{"formula": "PbTaNO₂", "sg": "P4mm", "xc": "r2SCAN", "harmonic mean of the directional hole effective masses [m_e]": 0.382}